First-principles data

1. Pb2GeO4 (P42/mbc): G0W0 with spin-orbit coupling theoretical band gap 3.33 eV